First-principles data

Within vdW-DF-C09, monoclinic Au2CaBaAsP [C2/m] (remark: doubtful: it includes the strain energy of another functional's geometry) is found to have a formation energy referenced to the P-3m1 phases of BaCaAu2As2 and BaCaAu2P2 of -0.335 meV per atom.